Computed values

[TiO(C$_3$H$_2$O$_4$)(OH)$_2$]²⁻ anion in water, distorted square pyramidal, singlet, ligand bound by 2 carboxyl O; ligand, in any protonation state: malonate by B3LYP-D4/C-PCM with no outer waters -> max. harmonic vib. freq. 3812 cm^-1
aqueous [MoO2(C6H5O2)2], distorted octahedral, singlet, ligand bound by 2 phenolic O and 2 phenolic OH, protonated at coordinated phenolic O ×2; ligand, in any protonation state: catecholate by B3LYP-D4/C-PCM with no outer waters -> max. harmonic vib. freq. 3747 cm^-1
[Ti(C$_2$O$_4$)(OH)$_2$(H$_2$O)$_2$]⁰(aq), distorted octahedral, singlet, ligand bound by 2 carboxyl O; ligand, in any protonation state: oxalate by B3LYP-D4/C-PCM with no outer waters -> max. harmonic vib. freq. 3830 cm^-1
[Ni(C$_6$H$_{12}$NO$_4$)(H$_2$O)$_2$]+ (solvent: water), octahedral, triplet, ligand bound by 2 alcohol OH, 1 amine N and 1 carboxyl O, protonated at coordinated alcohol O ×2; ligand, in any protonation state: bicinate by B3LYP-D4/C-PCM with no outer waters -> max. harmonic vib. freq. 3832 cm^-1
aqueous [Ge(C$_4$H$_4$O$_6$)(OH)$_3$(H$_2$O)]⁻ ion, distorted octahedral, singlet, ligand bound by 1 alcohol O and 1 carboxyl O, protonated at alcohol O and carboxyl O; ligand, in any protonation state: L-tartrate by B3LYP-D4/C-PCM with no outer waters -> max. harmonic vib. freq. 3837 cm^-1
[Ga(C$_3$H$_6$NO$_2$)(H$_2$O)$_4$]²⁺(aq), octahedral, singlet, ligand bound by 1 amine N and 1 carboxyl O; ligand, in any protonation state: L-alaninate by B3LYP-D4/C-PCM with no outer waters -> max. harmonic vib. freq. 3793 cm^-1
[YCl$_2$(OH)(H$_2$O)$_4$]⁰(aq), pent. bipyramidal, mult. = 1 by B3LYP-D4/C-PCM with no outer waters -> max. harmonic vib. freq. 3903 cm^-1
[Ga(NH$_3$)$_3$(H$_2$O)$_3$]³⁺(aq), octahedrally coordinated, singlet spin state by B3LYP-D4/C-PCM with no outer waters -> max. harmonic vib. freq. 3793 cm^-1
C$_5$H$_9$NO$_4$ in aqueous solution, singlet, protonated at amine N and carboxyl O; ligand, in any protonation state: L-glutamate by B3LYP-D4/C-PCM with no outer waters -> max. harmonic vib. freq. 3693 cm^-1
aqueous [RuF4(OH)2]²⁻, octahedral, triplet by B3LYP-D4/C-PCM with no outer waters -> max. harmonic vib. freq. 3745 cm^-1
aqueous [Ni(NH3)5(H2O)]²⁺, octahedral, triplet by B3LYP-D4/C-PCM with no outer waters -> max. harmonic vib. freq. 3834 cm^-1
aqueous [Cu(C3H10N2)(H2O)3]²⁺, square pyramidal, doublet, ligand bound by 2 amine N; ligand, in any protonation state: 1,3-diaminopropane by B3LYP-D4/C-PCM with no outer waters (remark: a structure keeps a stray imaginary mode) -> max. harmonic vib. freq. 3838 cm^-1
[Ti(C$_2$H$_4$NO$_2$)$_2$(OH)$_2$]⁰(aq), distorted octahedral, singlet, ligand bound by 2 amine N and 2 carboxyl O; ligand, in any protonation state: glycinate by B3LYP-D4/C-PCM with no outer waters -> max. harmonic vib. freq. 3813 cm^-1
[WOF$_5$(OH)]²⁻ anion in water, pent. bipyramidal, mult. = 1 by B3LYP-D4/C-PCM with no outer waters -> max. harmonic vib. freq. 3783 cm^-1
[Cu(C$_3$H$_6$NO$_2$)(H$_2$O)$_4$]+ (solvent: water), octahedral, doublet, ligand bound by 1 amine N and 1 carboxyl O; ligand, in any protonation state: L-alaninate by B3LYP-D4/C-PCM with no outer waters -> max. harmonic vib. freq. 3846 cm^-1
[In(C$_2$H$_6$O$_7$P$_2$)(OH)(H$_2$O)$_3$]⁰(aq), octahedral, singlet, ligand bound by 2 phosphoryl O, protonated at alcohol O and phosphoryl O ×2; ligand, in any protonation state: 1-hydroxyethane-1,1-diphosphonate by B3LYP-D4/C-PCM with no outer waters -> max. harmonic vib. freq. 3804 cm^-1